monoclinic lanthanum palladium platinum silicide La2Pd5PtSi [Cm] | OFR2 | density of states within about 0.2 eV of the Fermi energy: 0.382 states/eV per atom
orthorhombic Ti-Ni-Cu-Al compound TiNiCu4Al2 [Pmmm], -2% (010) biaxial strain | r2SCAN+rVV10 | density of states within about 0.2 eV of the Fermi energy: 0.574 states/eV per atom
rhombohedral platinum selenide Pt3Se2 [R32] | HSEsol | density of states within about 0.2 eV of the Fermi energy: 0.324 states/eV per atom | GH: 33.85 GPa | E_Hill: 94.19 GPa | c11: 209.4 GPa | c12: 134.7 GPa | c13: 90.05 GPa
trigonal Rh-Ni-Cu compound Rh4NiCu5 [P3m1], keeping the Co4NiCu5 lattice | DFT (r2SCAN) | density of states within about 0.2 eV of the Fermi energy: 0.740 states/eV per atom | spin polarization around the Fermi energy: -8.61 % | max. atomic spin moment ms: 0.726 μB
tetragonal Mg-La-Zn compound MgLa2Zn3 [P4/mmm], applied [110]–[001] shear of +4.5% | SCAN+rVV10 | density of states within about 0.2 eV of the Fermi energy: 0.754 states/eV per atom
monoclinic WOCl2 [C2/m] | rev-vdW-DF2 | density of states within about 0.2 eV of the Fermi energy: 0.261 states/eV per atom
monoclinic Nb-Ir-Pt compound Nb4Ir3Pt [P2/m], under 5 GPa pressure | DFT (PBEsol) | density of states within about 0.2 eV of the Fermi energy: 0.786 states/eV per atom
tetragonal iron gallium germanide Fe5Ga2Ge [I4/mmm] | DFT (PBEsol) | density of states within about 0.2 eV of the Fermi energy: 0.961 states/eV per atom | spin polarization around the Fermi energy: -32.70 % | max. atomic spin moment ms: 2.277 μB
rhombohedral Zr2V2C3N [R-3m] | DFT (PBEsol) | density of states within about 0.2 eV of the Fermi energy: 0.514 states/eV per atom
trigonal tantalum chromium aluminum carbide TaCr3Al2C2 [P3m1] | DFT (r2SCAN) | density of states within about 0.2 eV of the Fermi energy: 0.658 states/eV per atom | GH: 140.5 GPa | E_Hill: 341.6 GPa | c11: 381.7 GPa | c12: 96.25 GPa | c13: 122.5 GPa
hexagonal Nb-Zn-Bi compound Nb6ZnBi2 [P-62m] | DFT (r2SCAN) | density of states within about 0.2 eV of the Fermi energy: 0.657 states/eV per atom | GH: 45.87 GPa | E_Hill: 123.8 GPa | c11: 199.1 GPa | c12: 127.8 GPa | c13: 97.49 GPa
monoclinic hafnium titanium telluride Hf2TiTe6 [C2/m], +1% (100) biaxial strain | HSE06+D3(BJ) | density of states within about 0.2 eV of the Fermi energy: 0.143 states/eV per atom